Computed values

| crystal | symmetry | method | X-ray absorption cross section at the first maximum of the chlorine K edge from the Bethe–Salpeter equation [Mb] |
|---|---|---|---|
| (ClF2)(PF6) | C2/c | the Bethe-Salpeter equation for an X-ray absorption spectrum (on r2SCAN's bands) | 1.11 |
| SbClF6 | C2/m | the Bethe-Salpeter equation for an X-ray absorption spectrum (on r2SCAN's bands) | 0.74 |